Computed values

Within r2SCAN, a neutral O vacancy (3-fold site) in InAsO4 [Cmcm] (36-atom cell) is found to have a calculated widest gap near the Fermi level of 2.151 eV and a calculated gap between filled and empty levels of 2.151 eV.